Calculated properties

Q: What does optB86b-vdW give for GeBrCl4 in P-3?
A: The density is 2.28 g/cm³ and the energy above competing phases is 72 meV/atom.

Q: What does r2SCAN give for Ag3KSe2 in #12?
A: The density is 5.96 g/cm³, the energy above competing phases is -8 meV/atom and the cohesive energy is 2.93 eV/atom.

Task: estimate the r2SCAN result for C2NiTh2 in #139.
Answer: magnetic moment 0.0 μB per atom

Q: What does HSE06 give for Bi2O8PbSi2 in #166?
A: The calculated least direct gap is 3.01 eV.